Compound  Space group  Case  Method  Remark  Result
diamond cubic Si  Fd-3m  Au on Si's site next to B on Si's site, net spin 2 μB at charge 0 and 3 μB at charge -1  DD-r2SCAN  the spin is unsure; the pair isn't bound at some charges; such barriers missed their lab check, and real ones can be far lower  electron capture barrier E_b (classical, CCD, initial charge state q = 0) 0.78 eV; Marcus barrier for electron capture in charge state 0 0.80 eV; Marcus activation energy for hole capture by the defect in charge state -1 0.61 eV
diamond(100)-(2×1), with one H on each dimer atom, after replacing 15.8 H per nm² by F  -  in-plane supercell area: 1.01 nm2  r2SCAN+rVV10  -  number of back bonds broken in the simulation cell 0
monoclinic HfO2  P21/c  Y on Hf's site next to interstitial F, in its lowest form at each charge  HSE06 hybrid DFT  not checked against measurements  lowest of the three principal elastic dipole components, charge -2, Fermi level pinned to the VBM (positive = lattice dilation) 9.5 eV; intermediate principal value of the force dipole tensor (elastic dipole, positive for dilation of the crystal) in the -2 charge state, E_F at the valence band top 11.0 eV; highest elastic dipole principal value for the defect with charge -2, Fermi level at the top of the valence band (expansion positive) 17.8 eV
Si3H8(ad) → SiH3SiHSiH3(ad) + H(ad) on NiSi(111) (Ni/Si-terminated) with dmap precoverage 1.9 nm⁻²  -  1.54 nm² cell, dmap: 1-dimethylamino-2-propoxide  rev-vdW-DF2  the layer has a lower arrangement that the search missed  d_TS(Si-H), breaking bond 1.63 Å; magnitude of the imaginary vibrational wavenumber at the saddle point, slab kept rigid 55 cm^-1; net adsorbate charge at the transition state from Bader analysis -0.27 e; ZPE(TS) − ZPE(reactant state) -0.08 eV
V_O with added S near the a-HfO2/a-In2O3 interface  -  2.0 Å from interface 1 on the amorphous HfO2 side  HSE06 hybrid DFT  one site in one model; includes a wider rearrangement of the stack; this method missed its lab check  trap energy E_T − E_V for the +6/+2 transition, with respect to the a-In2O3 valence band 1.96 eV
beta-gallium(III) oxide  C2/m  nearest-neighbor Zn(Ga)–F(O) pair, lowest formation energy configuration for each q  HSE06 hybrid DFT  the supercell may bias an open shell's anisotropy; not checked against measurements  (+1/0) charge transition level above the VBM at -1.5% hydrostatic volume change 0.526 eV; (+1/0) charge transition level above the VBM at +1.5% hydrostatic volume change 0.588 eV; Fermi level above E_V at which the stable charge state changes between +1 and 0, with -2% biaxial strain in the (001) plane 0.434 eV; Fermi level above E_V at which the stable charge state changes between +1 and 0, with +2% biaxial strain in the (001) plane 0.627 eV; ε(+1/0) − E_VBM under [100] uniaxial stress at -1% strain 0.514 eV; ε(+1/0) − E_VBM under [100] uniaxial stress at +1% strain 0.600 eV
O_i point defect near the interface of a-Al2O3 on a-InGaZnO4  -  1.5 Å into amorphous InGaZnO4 from interface 2, bonded to 1 Al + 1 O at charge 0 and to 1 Al + 2 In at charge -2  HSE06 hybrid DFT  one site in one model; shallow levels aren't counted; includes a wider rearrangement of the stack  equilibrium trap charge state with E_F at E_v of a-InGaZnO4 0.00 e; q at E_F = E_CBM of amorphous InGaZnO4 -2 e
wurtzite GaN with Be on 4.17% of the cation sites and Ge on 4.17% of the cation sites  -  stress-free, one quasi-random Ga44Be2Ge2N48 cell  r2SCAN+rVV10  not checked against measurements  clamped static relative permittivity perpendicular to the c axis 9.62; static dielectric constant along c at fixed strain 10.63
S diffusion along the coincidence interface of Ru(0001) with Si-terminated 3C-SiC(111)  -  4:3 coincidence cell, rotation angle 30°, SiC strained by 1.4% and 1.4%  RPBE  the same calculation in r2SCAN missed its lab check; an idealized interface  energy difference between substitutional S and the most stable state of S there 0.00 eV; energy of the S_Ru–V_Ru pair relative to the most stable S state there 1.02 eV; E(S interstitial or interstitialcy) − E(most stable S state there) 1.14 eV
Zn substituting for Cu at the Σ5 (210)[001] symmetric tilt grain boundary in fcc Cu  -  one Zn atom per 0.14 nm² of boundary, pulled along its normal at 0 K with the lateral lattice held, 30-site bicrystal 3.6 Å across at its narrowest with boundaries 12 Å apart, strain counted from the clean bicrystal's length, tension positive  RPBE  -  normal stress under 18% tensile strain 13.4 GPa; normal stress under 18.75% tensile strain 13.5 GPa
otherwise uncovered AlN(11-20)  -  reaction H2O(g) + H* → OH* + H2(g) (exchange with a surface group; the molecule's H atom bonds to the surface group's H atom, and the rest of the molecule stays on the surface) at a surface Al atom, computational cell spanning 1.07 nm^2  r2SCAN+rVV10  the saddle may be that of another motion  d_TS(H-H) for the new bond 0.75 Å; TS bond length of the scissile O-H bond 3.56 Å; TS bond length of the scissile Al-H bond 3.77 Å
[Ge(H2O)4]²⁺(aq) + F⁻(aq) ⇌ [GeF(H2O)2]⁺(aq) + 2 H2O  -  -  LC-ωPBE-D3(BJ)/SMD//B3LYP-D4 with no outer waters  the same calculation in ωB97M-V/SMD missed its lab check; the method's mean absolute error on like measurements is 10.4 log units  log10 of the complex formation constant at 25 °C 28.3
elementary step Ru(CH2CHCHCH2)(CO)3* + * → Ru(CH2CHCHCH)(CO)3* + H* on Ru(0001)  -  -  RPBE//rev-vdW-DF2  a ligand is bound by another atom than usual  reaction barrier measured from the adsorbed reactant 0.33 eV
OH-terminated α-cristobalite SiO2(101), 4.9 single SiOH/nm²  -  reaction O-Fe(iPr-amd)* + H2O + H2O → O-Fe(OH)* + HiPr-amd + H2O (co-reactant's ligand exchange; following O-H* + Fe(iPr-amd)2 → O-Fe(iPr-amd)* + HiPr-amd; the grafted Fe is bonded to one O and one OH of the surface; iPr-amd = N,N'-diisopropylacetamidinato), 1.63 nm² simulation cell  r2SCAN+rVV10  this method missed its lab check on barriers  activation barrier relative to the adsorbed state 0.28 eV; relative energy of the transition state (zero = separated reactants) -1.15 eV; activation energy of the reverse reaction starting from the adsorbed products 0.33 eV; overall barrier height, largest energy difference between any state and a later, higher one, counting desorption 2.14 eV
cubic yttria  -  He(i) center, ground-state configuration along the migration path  DFT (PBEsol)  not checked against measurements  lowest principal elastic dipole moment at charge 0 (positive sign: defect expands the lattice) 1.6 eV; intermediate principal elastic dipole component, charge 0 (sign convention: positive = expansive) 1.9 eV; largest eigenvalue of the defect force-dipole tensor at charge 0 (positive when the defect expands the lattice) 1.9 eV
hydroxylated rutile SnO2(110) slab, 4.7 terminal OH and 4.7 μ-OH per nm²  -  N atom (in H3N2; bonded to 2 H and N; accepting an H bond from O, donating an H bond to O) of the adsorbed product of the step OH* + N2H4 → NHNH2* + H2O, adsorbed at an areal density of 0.78/nm²  r2SCAN+rVV10  the product may have lower forms  smallest bond length d(N–H) 1.02 Å; maximum N–H bond length 1.03 Å; length of the N–N bond 1.45 Å; H-bond distance as acceptor, measured to the H on the donor O 1.46 Å; H···O hydrogen-bond length (as donor) 1.99 Å; height along the surface normal, measured from the adsorbate-free slab's topmost heavy atom 0.8 Å
gaseous NbCl5(PMe3)  -  name: pentachloro(trimethylphosphine)niobium  binary-encounter-Bethe (BEB) theory on G0W0 levels//ωB97X-D3(BJ)  not checked against measurements  Maxwellian electron-impact ionization rate coefficient at T_e = 2 eV 8.1e-16 m³/s; Maxwellian electron-impact ionization rate coefficient at T_e = 3 eV 7.3e-15 m³/s; Maxwellian electron-impact ionization rate coefficient at T_e = 5 eV 5e-14 m³/s; Maxwellian electron-impact ionization rate coefficient at T_e = 10 eV 2.6e-13 m³/s
wurtzite zinc(II) oxide  P6_3mc  nearest-neighbor Na(Zn)–Cu(Zn) pair, lowest formation energy configuration for each q  DD-r2SCAN  not checked against measurements  lowest principal elastic dipole moment at charge 0 (positive sign: defect expands the lattice) 3.3 eV; intermediate principal elastic dipole component, charge 0 (sign convention: positive = expansive) 3.3 eV; largest eigenvalue of the defect force-dipole tensor at charge 0 (positive when the defect expands the lattice) 5.6 eV
gallium zinc oxide (amorphous, 1 Ga per 5 Zn)  -  Zn atom (bonded to 4 O; 3.09 Å from the defect) at an O vacancy (charge +2; the missing O was bonded to 4 Zn; nearest metals Zn at 1.6 Å, Zn at 1.9 Å, Zn at 2.2 Å, Zn at 2.5 Å and Zn at 3.1 Å)  r2SCAN meta-GGA  not checked against measurements; a learned potential made the glass; includes a lasting rearrangement of the glass; without the cell's charged background, about 0.2 eV higher per unit of positive charge; with the core hole its sign may differ  initial-state ΔBE(Zn 1s) vs. the Zn mean in the defect-free film 0.03 eV; change in the atom's initial-state Zn 1s binding energy on introducing the defect -0.39 eV
hexagonal vanadium disilicide (VSi2)  P6_222  antisite mixing between the sublattices, Bragg–Williams order parameter 0.76, with 1 for perfect order and 0 for complete disorder, initialized ferromagnetically  DFT (PBEsol)  -  mean absolute local magnetic moment 0.00 Bohr magnetons; maximum absolute atomic magnetic moment 0.01 Bohr magnetons
Nb4N3  I4/mmm  Ir migration by the interstitial mechanism  r2SCAN meta-GGA  -  iridium Bader net charge in the minimum-energy state -1.41 e; magnetic moment of Ir in the lowest-energy state 0 Bohr magnetons; relaxation volume in the lowest-energy state 17.5 Å³; shortest Ir-Nb distance in the lowest-energy state 2.34 Å
beta-silicon nitride  -  nearest-neighbor Hf(Si)–B(Si) pair, charge 0, spin 1/2, about Cs symmetry, nucleus: Si with 4 N at 1.69 to 1.76 Å, 1.76 Å from the atom with the most spin  HSE06 hybrid DFT  -  net spin within the atom's Voronoi cell 0.007 electrons; s-orbital spin population in the atom's PAW sphere -0.003 electrons; integrated p spin density inside the atomic PAW sphere -0.006 electrons; d-projected spin magnetization within the atom's PAW sphere 0.007 electrons
polar o-HfO2 co-doped on the cation sublattice with Sr (6.25%) and Mo (6.25%)  -  cell and ions relaxed to zero stress, single Hf28Sr2Mo2O64 SQS cell, single-domain state, 1 along the long axis, 3 along P measured from the fluorite phase  r2SCAN+rVV10  -  frozen-ion piezoelectric constant e33 0.61 C m⁻²; e33 − e33^(0), with e33^(0) the clamped-ion term -2.43 C m⁻²; C33 at fixed internal atomic coordinates 443 GPa
OH-terminated m-ZrO2(-111) (4.5 bridging OH nm⁻²)  -  surface O atom (bonded to 3 Zr, and to P of the adsorbate; 0.6 Å below the adsorbate-free surface's top heavy atom) beside reacted PCl3 (split into ClP (on O) and 2 × Cl (on Zr)), adsorbed at an areal density of 0.75/nm²  PBEsol ΔSCF on r2SCAN+rVV10 geometries  its lab check passed, but had no case like this; other products may be lower  O 1s core-level binding energy (CLBE, from the surface's pre-adsorption vacuum level, aligned to one measured peak) 536.47 eV; O 1s CLS relative to the substrate component 1.64 eV
amorphous SiOₓ with x = 1.5 (modelled as Si44O66)  -  one triplet O2 molecule, at one cell's bottleneck, in a ring of 6 Si and 6 O atoms, centred 1.99 Å from the nearest atom of the undisturbed glass, closest contact O to O 2.37 Å  PBE0-D3(BJ) on r2SCAN+rVV10 geometries  not checked against measurements; the glass is a bond-switching model; the search can miss sites where the gas takes an electron or reacts  permeation activation energy E_P (maximum along the most favorable pathway through the glass, measured from the free gas) 1.33 eV; overall diffusion barrier along the optimal minimum-energy path (MEP) through the glass, referenced to the lowest-energy site 1.50 eV
post-reaction complex of the ligand exchange RhF6 + SiCl4 → RhClF5 + SiCl3F in the gas phase  -  2S + 1 = 4  PW6B95-D3(BJ)//ωB97X-D3(BJ)  not checked against measurements  H_rel (298 K, separated reactants as zero) -139.3 kJ/mol
hafnon (hafnium orthosilicate)  -  Ti(Hf) center, charge -2, spin 1, about Cs symmetry, nucleus: Si with 4 O at 1.60 to 1.64 Å, 3.66 Å from the atom with the most spin, mean of 2 alike  r2SCAN on HSE06 geometries  -  net spin within the atom's Voronoi cell 0.004 electrons
interstitial O near the polar-face SiO2/4H-SiC interfaces, model 3  -  0.1 Å into the 4H-SiC from interface 1, the Si face, (0001), of 4H-SiC against SiO2, bonded to 1 C + 1 Si at charge 0, Fermi level at the VBM of 4H-SiC, against O2 molecules  r2SCAN meta-GGA  one site in one model; not checked against measurements  formation energy, charge state 0 -0.95 eV
gallium zinc oxide (amorphous, 2 Ga per 1 Zn)  -  O atom (bonded to 3 Ga; 2.96 Å from the defect) at interstitial H (charge +1; as a hydroxyl; nearest metals Zn at 2.4 Å, Ga at 2.4 Å, Ga at 2.6 Å, Zn at 2.6 Å and Ga at 2.8 Å)  HSE06 on r2SCAN geometries  such values missed their lab check; a learned potential made the glass; includes a lasting rearrangement of the glass; the sign means little, as η is near 1  ¹⁷O QCC (C_Q) 5.67 MHz
aqueous oxidation of the Ge-Ge bond of Ge(OGeH3)(GeH3)2-GeH3 (a cluster model of germanium under its native oxide) by peracetic acid  -  1 M etchant, +3 explicit H2O, multi-step oxidation  LC-ωPBE-D3(BJ)/SMD//B3LYP-D4  this method missed its lab check  Gibbs free energy of the reactant complex relative to the separated reactants at 25 °C 16.4 kJ/mol; relative Gibbs energy of TS1 (Ge-O formation, 25 °C, separated reactants taken as zero) 82.7 kJ/mol; ΔG(separated reactants → intermediate adduct) at 25 °C 25.0 kJ/mol; relative Gibbs energy of TS2 at 25 °C (forming Ge-O, breaking Ge-Ge and O-O, transferring H, separated reactants = 0) 128.7 kJ/mol; G_rel of the product complex (25 °C, reference: infinitely separated reactants) -360.9 kJ/mol
IrSi  Pnma  Cr on Si's site, rich limits set by the pure elements or spontaneous vacancies, ignoring other compounds  PBEsol on r2SCAN geometries  not checked against measurements  Cr impurity formation energy in the Ir-rich limit, referenced to bulk Cr 1.35 eV; Cr impurity formation energy in the Si-rich limit, referenced to bulk Cr 2.81 eV
amorphous In-Ga-Zn oxide (In:Ga:Zn = 2:1:1)  -  O atom (bonded to 3 In and 1 Zn; 3.36 Å from the defect) at interstitial H (charge -1; as H on metal; nearest metals In at 1.8 Å, In at 1.9 Å, Zn at 2.7 Å, Zn at 3.0 Å and In at 3.2 Å)  r2SCAN meta-GGA  not checked against measurements; a learned potential made the glass; usually not the lowest form at this charge; without the cell's charged background, about 0.2 eV higher per unit of positive charge; with the core hole its sign may differ  initial-state ΔBE(O 1s) vs. the O mean in the defect-free film -0.53 eV; change in the atom's initial-state O 1s binding energy on introducing the defect 0.38 eV